| Formula | System | Theory | Remark | Isotropic ¹³C hyperfine coupling a [MHz] | Axial ¹³C hyperfine coupling b (A∥ = a + 2b) [MHz] | Net spin on the atom (in its Voronoi cell) [electrons] | Net s spin on the atom (in its PAW sphere) [electrons] | Net p spin on the atom (in its PAW sphere) [electrons] |
|---|---|---|---|---|---|---|---|---|
| 4H-silicon carbide | (Mg(Si) + V(Si)) complex, 4H polytype, charge +1, spin 3/2, on the quasi-cubic site of Si and the quasi-cubic site of Si, about C1 symmetry, nucleus: C with 3 Si at 1.84 to 1.86 Å, with the most spin, mean of 2 alike | HSE06 hybrid DFT | a state with opposed spins is lower; the ground state is unsure | 36.0 | 20.9 | 0.745 | 0.028 | 0.357 |